Calculated properties

Calculations on a gold-for-iridium substitution in MgIrZn [Imma] (doped with 25% gold) with r²SCAN yield a lattice parameter a of 4.953 Å, a b of 5.549 Å, a length of lattice vector c of 6.990 Å, a ⟨d⟩ from the doped site to its 12 NNs of 2.840 Å and a relative variation of the volume per atom of 2.370 %. With LDA, we obtain for YAu2Al4Si [P4/nmm] a DOS near EF (about ±0.4 eV) of 0.236 states/eV per atom.